{"formula": "zinc-blende GaAs", "sg": "F-43m", "case": "Bi on Ga's site, charge 0, atom: As with 3 Ga at 2.42 to 2.43 Å and 1 Bi at 2.79 Å, 2.8 Å from the defect", "xc": "PBEsol ΔSCF on r2SCAN geometries", "remark": "such values missed their lab check; one k-point can split like atoms by about 0.3 eV", "core-level As 3d binding-energy shift (relative to the perfect crystal) [eV]": -0.32}